First-principles data

4H-SiC(000-1), with one H on each top C atom, after replacing 12.2 H per nm² by I, removal of one surface atom as SiI4(g), 0.98 nm² cell
functional: r²SCAN+rVV10
remark: not checked against measurements; a rebuilt layer, which a real surface needn't reach; an upper bound; on the hexagonally stacked one of this polytype's two terraces
ΔE_removal at the most favorable site found, with any ligands drawn from the surface: 0.75 eV

amorphous SiO2 with a surface OH density of 4.1 nm⁻², band of the Ru-C stretch of CH bonded to two C and Ru (the lower in wavenumber of 2 such; one mode per cell) at the reacting site before the step O-H* + O-Ru(EtCp)* → (O)2Ru* + EtCpH (earlier: Ru(EtCp)(dmpd) binds at O-H and loses dmpd as Hdmpd; dmpd = 2,4-dimethylpentadienyl), slab model with a cell area of 1.5 nm²
functional: PBEsol
remark: not checked against measurements; one small patch, and a learned potential made the glass; rough, from few k-points
sum of the two in-plane components of the infrared intensity per cell: 31 km/mol

ZnF2(110) carrying one additional ZnF2 formula unit, reaction ZnBr* + F* → ZnFBr(g) at the added Zn atom (originally bonded to 5 F), in-plane supercell area: 1.65 nm2
functional: ωB97M-V//r²SCAN+rVV10
remark: not checked against measurements
E_des(etch product): 2.12 eV

HCOOH* dissociation into HCO* and OH* on Ru(0001) with 5.9 preadsorbed CO per nm², periodic surface cell of 1.02 square nanometres
functional: r²SCAN+rVV10//rev-vdW-DF2
remark: not checked against measurements; an adsorbed state may be short-lived
Δ_rE for separately adsorbed species: -0.44 eV

orthorhombic titanium monosilicide (Pnma), Ti-site Ag (Ag_Ti)
functional: optB86b-vdW on r²SCAN geometries
remark: not checked against measurements
heat of solution of silver (references: bulk Ag and bulk Ti): 3.33 eV

Rh(acac)(CO)2* → Rh(CO)2* + acac* step on rhodium (211) precovered with 4.5 Si per nm², 1.78 nm² cell, acac: acetylacetonate
functional: optB88-vdW//rev-vdW-DF2
remark: the same calculation in rev-vdW-DF2 missed its lab check on clean surfaces' barriers; the saddle has no imaginary mode on a rigid slab; an earlier saddle may be higher
activation energy from the adsorbed reactant: 0.55 eV
E_a,app (from the gas-phase reactant): -2.89 eV
transition-state energy relative to that on the clean surface, both referenced to the gas phase: 0.83 eV

clean (111) surface of aluminum, surface Al atom (bonded to 9 Al, and to B of the adsorbate; level with the adsorbate-free surface's top heavy atom; one of 2 alike) beside the adsorbed product of the step BCl3 → BCl2* + Cl*, areal coverage of 0.91 per square nanometer
functional: PBEsol ΔSCF on r²SCAN+rVV10 geometries
remark: its lab check passed, but had no case like this; the product may have lower forms
Al 2p3/2 core-level binding energy (CLBE, Fermi-level reference, aligned to one measured peak): 72.48 eV
aluminum 2p3/2 core-electron binding energy shift (ΔCEBE) from the same level in the substrate: -0.16 eV

gaseous HfF(NMe2)2, name: bis(dimethylamido)fluorohafnium
functional: binary-encounter-Bethe (BEB) theory on G0W0 levels//ωB97X-D3(BJ)
remark: not checked against measurements
maximum total electron-impact ionization cross section: 23.4 Å²
electron energy at which the ionization cross section peaks: 74 eV

β-ZrF4 (-111) surface, ligand transfer F* + B(CH3)3 → CH3* + BF(CH3)2, which hands CH3 to a top Zr atom (originally bonded to 6 F), in-plane supercell area: 1.80 nm2
functional: rev-vdW-DF2//r²SCAN+rVV10
remark: r2SCAN+rVV10 missed its lab check on barriers; a lower path may exist
activation energy E_a, referenced to the adsorbed state: 1.06 eV
ΔE_TS (relative to the separated reactants): 0.80 eV
E_TS − E_products(ads): 0.23 eV
overall barrier including desorption (largest rise from any state to a later one): 1.14 eV

(0001)-oriented α-Al2O3 with a hydroxylated surface (15.3 bridging OH sites/nm²), band of the O-H stretch of hydrogen-bonded OH bonded to two Al (2 modes per cell) at the reacting site after the step O-SiMe3* + TiCl4 → O-TiCl3* + SiMe3Cl (earlier: SiMe3(NMe2) binds at O-H and loses NMe2 as HNMe2), slab model with a cell area of 1.4 nm²
functional: r²SCAN+rVV10
remark: such values missed their lab check in r2SCAN+rVV10; the product may have lower forms
ω_harm (intensity-weighted mean): 3734 cm-1
harmonic frequency of the deuterated isotopologue (D replacing H): 2717 cm-1

HfO2 (Pca21), Mg on Hf's site next to Ta on Hf's site, charge 0, spin 1/2, about C1 symmetry, nucleus: O with 1 Mg at 2.10 Å and 2 Hf at 2.24 Å, with the most spin
functional: HSE06
remark: this charge is never the stable one; the electron may be partly the host's own
principal component of A(¹⁷O) with the smallest absolute value: 77.7 MHz
principal component of A(¹⁷O) with the second-largest magnitude: 79.1 MHz
principal component of A(¹⁷O) with the largest absolute value: -301 MHz
core-polarisation term of the isotropic ¹⁷O HFCC: 108 MHz

SiO2 on Si0.75Ge0.25(110) strained to Si, Si dangling bond (backed by three Si, a centre of the Pb family) with added OH near the interface, 1.0 Å into the Si0.75Ge0.25 from interface 1
functional: HSE06
remark: one site in one model; the site was built around H, so may be tight; a lower structure may be missing; its depth differs with its charge; not checked against measurements
ΔE_rxn for passivation against O2 and H2 molecules at a mid-gap E_F of Si0.75Ge0.25 (negative exothermic): -4.18 eV
passivation ΔE (exothermic negative) for reaction with H2O giving off 1/2 H2, Fermi level at gap center of Si0.75Ge0.25: -1.56 eV

layered hexagonal GaN alloyed with Zn and Sn (25% and 25% of the cation sublattice, respectively), flat layers imposed, zero stress, one Ga24Zn12Sn12N48 special quasirandom structure (SQS)
functional: r²SCAN+rVV10
remark: not checked against measurements
a lattice parameter: 3.412 Å
c-axis lattice parameter: 4.800 Å

the reaction SiF* → F* + Si* on Si-terminated NbSi2(10-12) precovered with 13.7 Si per nm², 1.53 nm² cell
functional: r²SCAN+rVV10//rev-vdW-DF2
remark: the same calculation in rev-vdW-DF2 missed its lab check on clean surfaces' barriers; the surface itself rearranges; the layer has a lower arrangement that the search missed
activation energy from the adsorbed reactant: 0.64 eV
reverse barrier height, E_b,rev, from products at infinite separation on the surface: 1.00 eV

the reactant complex of the gas-phase ligand exchange VCl4 + SiH3N(CH3)2 → V(N(CH3)2)Cl3 + SiH3Cl, doublet
functional: PBE0-D3(BJ)//ωB97X-D3(BJ)
remark: not checked against measurements
relative enthalpy at 298 K (vs. separated reactants): -45.9 kJ/mol

the aqueous cleavage of the Zr-O bond of Zr(OH)F2-OZr(OH)3 (a cluster model of ZrO2) by H3PO4, 3 further explicit waters, etchant at 1 mol/L, an alternative to the lowest path found, a path on which the metal first binds the new group
functional: ωB97M-V/C-PCM//B3LYP-D4
remark: this method missed its lab check; the metal has fewer neighbors than in many solids, so may react far more easily than its film; the metal may hold too few waters; ωB97M-V's barriers on metals are below measured ones; forms with a further bridge, which can be much lower, were left out
Δ‡G at 25 °C (greatest increase from the reactants or any preceding local minimum): 93.8 kJ/mol

reaction 13 Al(C2H5)3(g) + 5 Ni(CH2CHCH2)2(g) → Ni5Al3(s) + 10 Al(CH2CHCH2)(C2H5)2(g) + 19/2 C2H4(g) + 19/2 C2H6(g)
functional: r²SCAN+rVV10//rev-vdW-DF2
remark: this method missed its lab check, putting depositions too far uphill
ΔE_elec of reaction: -7.84 eV
reaction free energy ΔG(T = 200 °C, p_i = 1 bar for each gas): -14.15 eV
reaction free energy ΔG(T = 300 °C, p_i = 1 bar for each gas): -15.43 eV
reaction free energy ΔG(T = 400 °C, p_i = 1 bar for each gas): -16.65 eV

reaction AlH(dmap)* → AlH* + dmap* on Al/Cu-terminated θ-CuAl2(101), dmap: 1-dimethylamino-2-propoxide
functional: harmonic transition-state theory on optB88-vdW//rev-vdW-DF2
remark: the same calculation in rev-vdW-DF2 missed its lab check on barriers; the surface itself rearranges; DFT didn't follow the whole path
log10 of the forward rate constant in s⁻¹ at 200 °C: 0.8
log10 of the forward rate constant in s⁻¹ at 300 °C: 2.8
log10 of the forward rate constant in s⁻¹ at 400 °C: 4.3
log10 k_b (s⁻¹ per site, unit coverages) at 300 °C: 7.5

m-zirconia, O-site C (C_O), on O bonded to 3 Zr at 2.09 Å on average, magnetization 0 μB per cell at charge +6 and 1 μB per cell at charge +5
functional: r²SCAN
remark: it has rearranged away from the named sites; one charge is never the lowest (negative U); an unsure charge correction; such values missed their lab check
E(q = +6, R_eq of q = +5) − E(q = +6, R_eq of q = +6): 1.99 eV
HR factor, q = +6, starting at the q = +5 geometry: 39
effective phonon energy ħΩ in charge state +6, along the +6/+5 configuration coordinate: 48 meV
effective phonon energy ħΩ in charge state +5, along the +6/+5 configuration coordinate: 50 meV

reaction Al(EtCp)(CH3)* → Al(EtCp)* + CH3* on Al-terminated Ni2Al3(10-11)
functional: harmonic transition-state theory on r²SCAN+rVV10//rev-vdW-DF2
remark: the same calculation in rev-vdW-DF2 missed its lab check on barriers; the barrier may be too low, as DFT didn't follow the whole path
log10 k_b (s⁻¹ per site, unit coverages) at 300 °C: 5.6

polar orthorhombic (Pca21) Hf0.5Zr0.5O2 with Tb on 6.25% of the cation sites and compensating vacancies on 1.56% of the O sites, stress-free, one quasi-random Hf15Zr15Tb2O63 cell
functional: HSE06
remark: not checked against measurements; 4f levels left out
calculated VBM–CBM gap (counting any defect levels): 4.95 eV

alpha-gallium nitride, As-Zn pair (As_N–Zn_Ga), charge 0, spin 1/2, about Cs symmetry, nucleus: As with 3 Ga at 2.28 to 2.29 Å and 1 Zn at 2.37 Å, part of the defect and with the most spin
functional: HSE06
⁷⁵As NQCC: 221 MHz
η_Q: 0.02
spin-up minus spin-down electron count in the atom's Voronoi cell: 0.474 electrons
PAW-sphere s spin population of the atom: 0.009 electrons
PAW-sphere p spin population of the atom: 0.286 electrons

amorphous gallium zinc oxide with an atomic Ga:Zn ratio of 5:1, Ga atom (bonded to 5 O; 3.78 Å from the defect) at an O vacancy holding one H (charge -1; as H on metal; the missing O was bonded to 3 Ga; nearest metals Ga at 1.9 Å, Ga at 2.0 Å, Ga at 2.5 Å, Ga at 2.9 Å and Zn at 3.0 Å)
functional: r²SCAN
remark: such values missed their lab check; a learned potential made the glass; metals trap two of the electrons; includes a lasting rearrangement of the glass; the sign means little, as η is near 1
⁷¹Ga quadrupolar coupling constant C_Q: 15.0 MHz
asymmetry parameter η of the electric field gradient tensor: 0.96

a-In–Ga–Zn–O with cation ratio In:Ga:Zn = 1:3:2, O atom (neighbours Ga at 1.80 Å (which has 4 O), Ga at 1.86 Å (4 O), Zn at 2.05 Å (5 O); 3.01 Å from the defect) at an O vacancy (charge 0; the missing O was bonded to 1 In and 2 Ga; nearest metals Ga at 1.8 Å, In at 1.8 Å, Ga at 2.8 Å, Ga at 3.3 Å and Zn at 3.3 Å)
functional: r²SCAN
remark: such values missed their lab check; a learned potential made the glass
¹⁷O C_Q: -4.34 MHz
asymmetry parameter η of the electric field gradient tensor: 0.78

HfC (Fm-3m), Cl migration by the interstitial mechanism, at rest Cl takes a site of C and pushes that atom out, at the highest saddle for diffusion in three dimensions, Cl next to 4 C and 3 Hf
functional: r²SCAN
remark: rough, from a coarse k-mesh
V_rel: 22.2 Å^3

diamond cubic Si (Fd-3m), Bi on Si's site next to Pt on Si's site, net spin 1 μB at charge 0 and 0 μB at charge -1, in a metastable form at charge -1
functional: r²SCAN + one-dimensional multiphonon theory with HSE06 coupling
remark: the spin is unsure; other routes probably dominate; such values missed their lab check badly, and real capture can be far faster
electron capture cross section by direct multiphonon emission at room temperature for the defect in charge state 0: 3.2e-15 cm²

amorphous gallium zinc oxide with an atomic Ga:Zn ratio of 1:2, O atom (bonded to 1 Ga and 2 Zn; 3.77 Å from the defect) at an O vacancy holding one H (charge +1; as H on metal; the missing O was bonded to 1 Ga and 3 Zn; nearest metals Zn at 1.7 Å, Zn at 2.3 Å, Zn at 2.5 Å, Zn at 2.6 Å and Ga at 3.3 Å)
functional: LAK on r²SCAN geometries
remark: such values missed their lab check; a learned potential made the glass; includes a lasting rearrangement of the glass
¹⁷O C_Q: 4.15 MHz

gas-phase dissociation ZrCl3(dmae) → ZrCl2(dmae) + Cl, dmae: 2-dimethylaminoethoxo
functional: PBE0-D3(BJ)//ωB97X-D3(BJ)
remark: not checked against measurements
bond dissociation energy (BDE) at 0 K: 4.89 eV

rutile SnO2 (P42/mnm), In on Sn's site, net spin 1 μB at charge 0 and 0 μB at charge -1
functional: HISS
configuration coordinate displacement ΔQ for the 0/-1 transition: 3.46 amu^½ Å
largest atomic displacement between the 0 and -1 charge states: 0.18 Å

InGaZnO4 (P2/m), Li on Zn's site next to Sn on Ga's site, with its cations ordered, net spin 1 μB at charge +1 and 0 μB at charge 0
functional: HSE06
remark: the carrier changes its orbital on the way; from an extrapolated curve; such barriers missed their lab check, and real ones can be far lower
non-radiative electron-capture barrier by Marcus theory, starting from charge state +1: 0.72 eV
classical hole capture barrier at charge 0 from the configuration coordinate diagram: 0.15 eV
Marcus activation energy for hole capture by the defect in charge state 0: 0.17 eV

clean (0001) surface of cobalt, C atom (bonded to 2 H and 2 C; one of 2 alike) of intact adsorbed BuOH, areal coverage of 1.19 per square nanometer
functional: RPBE ΔSCF on r²SCAN+rVV10 geometries
remark: its lab check passed, but had no case like this; the hole is probably overscreened in this small cell
C 1s core-level binding energy (CLBE, Fermi-level reference, aligned to one measured peak): 285.01 eV

amorphous phase of Zr2Al2O7, reaction Zr-O + NH3 → Zr-NH2 + H-O of one molecule with one Zr-O bond, one representative scissile bond (2.02 Å), attacked Zr centre bound to 7 O, leaving-group O bound to 1 Al and 2 Zr at 106° and 121° to the scissile bond
functional: r²SCAN on r²SCAN+rVV10 geometries
remark: not checked against measurements; a learned potential made the glass; other bonds change too; the search is unsure in glasses with a metal; includes a lasting rearrangement of the glass
relative energy ΔE of the reactant complex (free gas + empty glass = 0): 3.19 eV